First-principles data

La3BiO6 (space group R-3) / G0W0 from r²SCAN, with spin-orbit coupling where it matters, at 300 K / G0W0 hole density-of-states effective mass 5.15 m_0